When ordered In0.125Ga0.875 (space group I4/mmm, #139) is calculated with HISS, the density of states within about 0.4 eV of the Fermi energy is 0.346 states/eV per atom.
When In3Ga5P4As4 (space group Cm, #8) is calculated with MACE-MPA-0+D3(BJ) (machine-learned potential), the cell volume per atom is 24 Å3/atom.
We ran BEEF-vdW on the La2YIn3Te6 (010) surface (space group C2/m, #12) (thickness t = 6.7 Å) and found that its ionization potential (IP) is 3.9 eV.
When Th4PNAs2O2 (space group Pm) is calculated with optB88-vdW (remark: doubtful: it includes the strain energy of another functional's geometry), the E_mix (ref. Th2NAsO and Th2PAsO, both P2/m) is 65.11 meV per atom.